crystal  case  method  remark  result
AbC/BcA-stacked ZrSSe over SnS2 (Se, Zr and S planes from the bottom up)  sites lettered from the bottom, anions in capitals, strained to a common lattice  rev-vdW-DF2  not checked against measurements; sensitive to the choice of valence shells  total energy relative to the AbC AbC-stacked bilayer 20.75 meV per unit cell; interlayer distance between facing atomic planes 3.048 Å
PtSe2-supported PtSSe layer (Se-Pt-S bottom to top) in the registry halfway between AbC AbC and AbC BcA  sites lettered from the bottom, anions in capitals, strained to a common lattice  r2SCAN+rVV10  not checked against measurements  total energy relative to the AbC AbC-stacked bilayer 22.92 meV per unit cell; interlayer distance between facing atomic planes 3.229 Å; Δφ (electrostatic potential in vacuum, above minus below) -712.1 mV
ZrS2-supported HfSSe layer (S-Hf-Se bottom to top) in the registry halfway between AbC AbC and AbC BcA  sites lettered from the bottom, anions in capitals, strained to a common lattice  optB86b-vdW  not checked against measurements; sensitive to the choice of valence shells  total energy relative to the AbC AbC-stacked bilayer 26.07 meV per unit cell; interlayer distance between facing atomic planes 3.090 Å
parallel CdCl2 on SnSe2 bilayer at the 50% point between AbC AbC and AbC BcA stacking  sites lettered from the bottom, anions in capitals, strained to a common lattice  r2SCAN+rVV10  not checked against measurements  total energy relative to the AbC AbC-stacked bilayer 13.38 meV per unit cell; interlayer distance between facing atomic planes 3.252 Å; Δφ (electrostatic potential in vacuum, above minus below) 57.6 mV